Computed values

BeIrCoTi in F-43m | DFT (r2SCAN) | calculated energy gap: 0.00 eV
Tl2Cu2Sn3Se8 in C2/m, temperature: 300 | Boltzmann equation in PET-MAD, on a structure that the potential relaxed and DFT didn't | coherence fraction κ_C/κ_L at 300 K (MLIP, BTE): 31 % | phonon mean free path at 50% cumulative lattice thermal conductivity at 300 K (BTE, machine-learning potential): 3.0 nm